Ru substituting for Al at the Σ5 (210)[001] symmetric tilt grain boundary in RuAl with the CsCl structure (aluminum site, 2.1 Å from the GB plane, single antisite in a boundary cell of 1.19 nm²) was studied in DFT (r2SCAN) (remark: not checked against measurements), where its E_seg vs. substitutional solute in bulk RuAl (E_seg < 0: segregation favored) equals 0.07 eV.